Crystal & Space group & Method & Result \\
\hline
Mn$_{2}$GaCr$_{3}$S$_{8}$ & R-3m, No. 166 & r²SCAN and PBEsol+U & wavenumber of the most intense infrared band 313 cm-1; band strength A of the most intense IR absorption 1173 km/mol; summed IR intensity ΣI_IR 4169 km/mol; highest longitudinal-optic (LO) polar mode frequency 381 cm-1 \\
MgPtO$_{3}$ & R3c, No. 161 & r2SCAN & peak electromechanical coupling k² of the shear thickness mode 1.2 %; highest transverse thin-film piezoelectric coefficient e$_{31}$,f 0.47 C/m²; (e$_{31}$,f²/ε)_max 2.0 GPa \\